Calculated properties

trigonal In4Ga2Se5S (space group #156), neutral sulfur on the selenium site (site 2 of 5), 36-atom supercell, referenced to the pure elements | DFT-LDA (remark: doubtful: it includes the strain energy of another functional's geometry) | formation energy: -0.29 eV
monoclinic CaCoF5 (space group #15) | PBEsol+DMFT (remark: not the ground state) | largest lasting moment of a d shell in the paramagnet: 3.806 μB | largest instantaneous moment of a d shell: 3.829 μB
tetragonal KLi2F3 (space group #139) | N12-SX | calculated band gap: 9.32 eV
monoclinic Ag2Zn8Ga (space group #12) | r²SCAN+rVV10 | volume: 14.9 Å³/atom